Compound & Case & Functional & Remark & Quadrupole coupling C_Q of ¹¹⁵In [MHz] \\
\hline
low-density a-InGaZnO4 model with ρ = 5.53 g·cm⁻³ & In atom (bonded to 5 O; 3.85 Å from the defect) at interstitial H (charge +1; as a hydroxyl; nearest metals Zn at 2.6 Å, In at 2.7 Å, In at 2.8 Å, Ga at 3.2 Å and Ga at 3.2 Å) & LAK on r²SCAN geometries & such values missed their lab check, which had only other elements; a learned potential made the glass; includes a lasting rearrangement of the glass & -124 \\